DFT results

* SnGeSiN₄ (#74): r2SCAN computed E_g^dir 1.417 eV
* Zr₂MgIn (#47): PET-OMAD-S (machine-learned potential) atomic volume 21.1 A^3/atom
* L21 MnCo₂Al: LDA atomic volume 10.8 A^3/atom
* TaAgAl (Imma): HSE06 electronic density of states near the Fermi level (within about 0.2 eV) 0.403 states/eV per atom